Computed values

1. Cu3Au-type Ir3Sc (111) surface, 11.2 Å film: DFT-PBEsol density of states within about 0.2 eV of the Fermi level 1.035 states/eV per atom
2. V2CrFe (P4/mmm), (110) surface, 8.1 Å film: DFT-PBEsol (remark: doubtful) density of states within about 0.2 eV of the Fermi level 1.162 states/eV per atom